DFT results

Compound, Space group, System, Method, Remark, Result
pre-reaction complex of the gas-phase ligand exchange Ti(CH₃)Cl₃ + BH₃ → TiHCl₃ + BH₂CH₃, -, total electron spin 0, ωB97X-D3(BJ), -, Ti-C distance (bond that the reaction breaks) 2.04 Å; Ti-C Mayer bond order (bond that the reaction breaks) 1.20; B-H distance (bond that the reaction breaks) 1.24 Å; B-H Mayer bond order (bond that the reaction breaks) 0.72; Ti-H distance (bond that the reaction forms) 2.01 Å; Ti-H Mayer bond order (bond that the reaction forms) 0.24
Si(110)–SiO₂ interface, -, Si atom (bonded to 4 Si at 2.35 to 2.44 Å; 1.4 Å from the defect's centre; 0.8 Å into the Si from the interface) at an O vacancy (charge 0; 0.2 Å into the amorphous SiO2 from the interface) in a stack, HSE06 ΔSCF, atoms' shifts narrowly missed their lab check; one small model of the interface; the frozen core made Si's shifts 12% too large in test molecules, core-level Si 2p binding-energy shift (relative to the same atom without the defect) -0.75 eV
CH₃CH(a) → CH₃C(a) + H(a) on the Mo(110) facet, -, -, rev-vdW-DF2, not checked against measurements, reaction energy (each species adsorbed separately) -0.75 eV
CH₂CHC adsorbed on the Ru(0001) surface, -, -, RPBE//rev-vdW-DF2, the same calculation in rev-vdW-DF2 missed its lab check, formation energy (against CH4(g) and H2(g)) 3.39 eV
gas-phase reaction Mo(PF3)3 → Mo(PF3)2 + PF3, -, -, a collision-limit estimate on PBE0-D3(BJ), not checked against measurements; a ground state's spin is unsure, log10 of an upper bound on the high-pressure rate constant in s⁻¹ (200 °C) -8.3; log10 of an upper bound on the high-pressure rate constant in s⁻¹ (300 °C) -3.2; log10 of an upper bound on the high-pressure rate constant in s⁻¹ (400 °C) 0.4
model 2 of the a-SiO₂/a-InGaZnO₄ interface with a nearby O vacancy and added S, -, 3.2 Å into the a-InGaZnO₄ from interface 1, HISS, one site in one model; not checked against measurements, binding energy (positive if bound) relative to a free S atom (charge 0 before and after) 4.98 eV; binding energy (positive if bound) relative to a free S atom (Fermi level at the CBM of amorphous InGaZnO4) 4.98 eV
bare W(110), -, "reaction SiH3(NSi2H6) → SiH2(NSi2H6)* + H* at a full inhibitor layer of aniline (bound by aniline → C6H6N* + ½ H2; 2.0 per nm²), less one molecule per cell,, 1.48 nm² cell, gas at 10 Pa", transition-state theory on rev-vdW-DF2//r²SCAN+rVV10, not checked against measurements; assumes that the H is carried off; with estimated vibrations, "log10 of the net rate per site in s⁻¹, ignoring competing reactions (150 °C) 4.4; log10 of the net rate per site in s⁻¹, ignoring competing reactions (250 °C) 4.3; log10 of the net rate per site in s⁻¹, ignoring competing reactions (350 °C) 4.3"
AlN, -, Ti dopant on an Al site, DD-RSH-CAM, less sure for a partly filled d or f shell; this method missed its lab check, transition level above valence band (+1/0) 3.91 eV; transition level below conduction band (+1/0) 2.49 eV; transition level above valence band (0/-1) 5.48 eV; transition level below conduction band (0/-1) 0.92 eV
amorphous 3:1:1 indium-gallium-zinc oxide, -, "Ga atom (neighbours O at 1.80, 1.84, 1.88 and 1.88 Å; nearest metal Zn at 2.83 Å; 2.07 Å from the defect) at an O vacancy (charge +2; the missing O was bonded to 3 In and 1 Ga; nearest metals Ga at 2.1 Å, In at 2.5 Å, In at 2.5 Å, In at 2.7 Å and In at 3.3 Å)", HSE06 ΔSCF on r²SCAN geometries, "not checked against measurements; a learned potential made the glass; without the cell's charged background, about 0.2 eV higher per unit of positive charge", core-level Ga 2p binding-energy shift (relative to its element's mean in the defect-free film) 0.37 eV
amorphous 1:2:1 indium-gallium-zinc oxide, -, "O atom (neighbours Ga at 1.85 Å (which has 4 O), Zn at 1.94 Å (4 O), In at 2.21 Å (6 O); H at 2.11 Å; 2.11 Å from the defect) at interstitial H (charge 0; as H on metal; nearest metals Zn at 1.8 Å, Ga at 2.2 Å, In at 3.2 Å, In at 3.3 Å and Ga at 3.3 Å)", LAK on r²SCAN geometries, a learned potential made the glass; the structure isn't a minimum in HSE06; this form is never the stable one in HSE06, isotropic ¹⁷O hyperfine coupling -87.0 MHz; principal ¹⁷O hyperfine value (smallest in size) -51.0 MHz; principal ¹⁷O hyperfine value (middle in size) -52.0 MHz; principal ¹⁷O hyperfine value (largest in size) -157 MHz
electron-impact ion-pair formation from gas-phase RuI₂ giving RuI⁺ and I⁻, -, -, CCSD(T)//ωB97X-D3(BJ), not checked against measurements, thermochemical threshold energy at 0 K 7.58 eV
shorted metal-ferroelectric-metal structure of Pca2_1 Hf₀.₅Zr₀.₅O₂(111) with Ru(0001) as top and bottom electrodes, -, "6 cation planes thick, ordered alloy, hcp Ru strained to fit the film, abrupt single-domain model, polarization counted from cubic fluorite, with 1/2 O removed for each outermost cation at its top interface, polarized away from the top interface", r²SCAN+rVV10, not checked against measurements; includes any change in the interface's reconstruction, "energy change from the stoichiometric interface (relative to O2 at 0 K, uncorrected) 4.06 eV per O removed"
LiNi2Si, Fm-3m, "averaged over orientations, single crystal with fully diffuse surfaces", PBEsol + a Boltzmann size-effect model, not checked against measurements; its bulk resistivity comes from a calculation that missed its lab check, thin-film resistivity at 295 K (5 nm thick) 12.5 μΩ cm; thin-film resistivity at 295 K (10 nm thick) 9.42 μΩ cm; thin-film resistivity at 295 K (20 nm thick) 7.71 μΩ cm; thin-film resistivity at 295 K (50 nm thick) 6.61 μΩ cm
4H-SiC, -, "Rh dopant on a C site, 1×10²⁰ cm⁻³ defects of charge +1 on quasi-cubic C sites of the 4H lattice, mean over crystal directions, ignoring scattering by free carriers", r²SCAN + T-matrix and Boltzmann transport, this method missed its lab check on dopants that give free carriers, lattice thermal conductivity at 300 K (with only the defect's mass change) 167 W/(m K)
the reaction Al(CH3CH(CH3)O)(N(CH3)2)2* → Al(CH3CH(CH3)O)(N(CH3)2)* + N(CH3)2* on Al-terminated γ-TiAl(110), -, -, optB88-vdW//rev-vdW-DF2, the same calculation in rev-vdW-DF2 missed its lab check, activation barrier from the adsorbed reactant 0.67 eV; energy of the transition state relative to the gas-phase reactant -2.51 eV
cyclo[C(CH₂CH₃)(O)CCCHCH]_ad → CH₃CH₂C(C)(O)CHCHC_ad on the (211) surface of Rh, -, -, RPBE//rev-vdW-DF2, -, activation barrier from the adsorbed reactant 0.60 eV
gaseous Y(MeCp)2, -, name: bis(methylcyclopentadienyl)yttrium, ωB97M-V//ωB97X-D3(BJ), -, change in the cation's energy on relaxing from the neutral's geometry -0.04 eV
the gas-phase reaction GeF4(OH2) → GeF4 + H2O, -, -, ωB97M-V//PBE0-D3(BJ), not checked against measurements, bond dissociation enthalpy at 298 K 31.0 kJ/mol; Gibbs energy of reaction at 298 K and 1 bar -4 kJ/mol; Gibbs energy of reaction at 500 K and 1 bar -28 kJ/mol; Gibbs energy of reaction at 700 K and 1 bar -51 kJ/mol
gaseous NiCl2(PH3)⁺, -, "doublet, cation of: dichloro(phosphine)nickel", ωB97X-D3(BJ), -, zero-point energy 0.865 eV; lowest harmonic wavenumber 40 cm-1; highest harmonic wavenumber 2593 cm-1
amorphous 2:1:1 indium-gallium-zinc oxide, -, "In atom (neighbours O at 2.12, 2.16, 2.20, 2.22, 2.23 and 2.30 Å; nearest metal Zn at 2.89 Å; 4.72 Å from the defect) at an O vacancy (charge +1; the missing O was bonded to 1 In, 2 Ga and 1 Zn; nearest metals Ga at 1.8 Å, Ga at 1.9 Å, In at 2.2 Å, Zn at 2.2 Å and In at 3.7 Å)", r²SCAN, not checked against measurements; a learned potential made the glass; this method's Ga and In couplings were 30 to 70% too small in two measured radicals; the isotropic part lacks core polarization; this form is never the stable one in HSE06, isotropic ¹¹⁵In hyperfine coupling 84.6 MHz; principal ¹¹⁵In hyperfine value (smallest in size) 82.4 MHz; principal ¹¹⁵In hyperfine value (middle in size) 82.6 MHz; principal ¹¹⁵In hyperfine value (largest in size) 88.8 MHz
α-cristobalite SiO₂(101) surface with 4.9 single silanol groups/nm², -, "reaction O-H* + Si2Cl6 → O-SiCl3* + SiHCl3 (first ligand exchange; SiCl3 = trichlorosilyl), in-plane supercell area of 1.63 nm²", RPBE//r²SCAN+rVV10, r2SCAN+rVV10 missed its lab check on barriers; a higher saddle may lie on the way, "activation barrier (from the adsorbed state) 1.58 eV; transition-state energy (relative to the separated reactants) 2.09 eV; reverse barrier (from the adsorbed products) 2.75 eV; overall barrier (largest rise from any state to a later one, desorption included) 2.09 eV"
clean α-Al₂O₃(0001) slab, -, "C atom (in C2H5; bonded to 2 H and C, and to Al of the surface; one of 2 alike) of reacted AlEt3 (split into C2H5Al (on O) and 2 × C2H5 (on Al)), coverage 0.73 × 10¹⁴ cm⁻²", r²SCAN ΔSCF on r²SCAN+rVV10 geometries, not checked against measurements; other products may be lower, "core-level C 1s binding-energy shift (relative to C bonded to 2 H, C and Al in gaseous AlEt3) -1.81 eV; initial-state part of the C 1s shift (relative to C bonded to 2 H, C and Al in gaseous AlEt3) -1.01 eV; final-state (screening) part of the C 1s shift (relative to C bonded to 2 H, C and Al in gaseous AlEt3) -0.80 eV"
gas-phase dissociation SiMeI⁺ → SiMe⁺ + I, -, -, ωB97M-V//ωB97X-D3(BJ), not checked against measurements, dissociation energy at 0 K 1.55 eV
a free-standing (110) film of 18 cation layers cut from anatase (I41/amd) TiO2, -, bare, r²SCAN+rVV10, the same calculation in HSE06 missed its lab check; the k-mesh can miss a band edge, "ionisation energy (from the bulk band edge, mean of both faces) 7.30 eV"
surface reaction HCN* → CN* + H* on the Si-terminated MnP-type RhSi(011) surface (axes b < a < c), -, -, rev-vdW-DF2, -, C-H distance in the transition state (breaking bond) 1.62 Å; magnitude of the transition state's imaginary frequency (rigid slab) 714 cm-1; net Bader charge on the adsorbate in the transition state -0.93 e; zero-point correction to the forward barrier -0.15 eV
HfO2, Pca21, "C on O's site, charge +1, spin 1/2, on the O site with 4 Hf at a mean 2.18 Å, about C1 symmetry, nucleus: O with 4 Hf at 2.14 to 2.22 Å, 2.78 Å from the atom with the most spin", HSE06, the electron may be partly the host's own, net p spin on the atom (in its PAW sphere) 0.012 electrons
CH₂CHCHCH₂O(a) → CH₂CHCHCHO(a) + H(a) on the Ir(211) facet, -, -, rev-vdW-DF2, -, C-H distance in the transition state (breaking bond) 1.48 Å; magnitude of the transition state's imaginary frequency (rigid slab) 855 cm-1; net Bader charge on the adsorbate in the transition state -0.43 e; zero-point correction to the forward barrier -0.17 eV
substitutional Cu on the W site in amorphous W₃₉Si₂₃N₃₈, -, avg. over sites, RPBE on r²SCAN geometries, not checked against measurements; a learned potential made the glass, substitution energy (against bulk Cu and bulk W) 0.38 eV
clean (110) surface of RuAl, -, "surface Ru atom (bonded to 6 Al and 4 Ru, and to N and Al of the adsorbate; 0.2 Å above the adsorbate-free surface's top heavy atom; one of 2 alike) beside intact adsorbed Al(NMe2)3, coverage 1.00 × 10¹⁴ cm⁻²", RPBE ΔSCF on r²SCAN+rVV10 geometries, "its lab check passed, but had no case like this", core-level Ru 3d5/2 binding-energy shift (relative to the substrate's own line) 0.26 eV
bare TiN(100) slab, -, "reaction RuCp2 → C10H9Ru* + H* (by C-H scission, on the surface's metal atoms; RuCp2 = bis(cyclopentadienyl)ruthenium) at a full inhibitor layer of acetylacetone (enol) (bound by Hacac → C5H7O2* + ½ H2; 3.4 per nm²), A = 1.78 nm² per cell", optB88-vdW//r²SCAN+rVV10, "not checked against measurements; from a constrained structure, not a true saddle", "transition-state energy (relative to the separated reactants) 5.11 eV; activation barrier (from the adsorbed state) 5.83 eV; shift of the transition-state energy by the inhibitor (inhibited less uninhibited surface, each at its best site) 4.43 eV"
reaction Ru(EtCp)2* + H* → Ru(EtCp)* + EtCpH* on Ru/Si-terminated CsCl-type RuSi(110), -, EtCpH: 1-ethylcyclopentadiene, harmonic transition-state theory on RPBE//rev-vdW-DF2, "the path may rise further; only an estimate, as no saddle converged", "log10 of the forward rate constant in s⁻¹ (200 °C, per site at unit coverages) 8.4; log10 of the forward rate constant in s⁻¹ (300 °C, per site at unit coverages) 9.1; log10 of the forward rate constant in s⁻¹ (400 °C, per site at unit coverages) 9.6; log10 of the backward rate constant in s⁻¹ (300 °C, per site at unit coverages) 9.1"
NbSi₂, P6₂22, "freestanding 0.22-nm-thick (0001)-oriented thin film, thickness of 1 atomic plane", RPBE on rescaled r²SCAN geometries, not checked against measurements, excess energy over the bulk crystal (0 K) 1.778 eV/atom; excess energy per nominal surface area (0 K) 2.10 J/m²